{"formula": "amorphous aluminum lanthanum titanium oxide (La/(Al+La+Ti) = 0.16, Ti/(Al+La+Ti) = 0.08)", "xc": "r2SCAN meta-GGA", "remark": "a learned potential made the glass", "low-frequency dielectric constant": 12.6}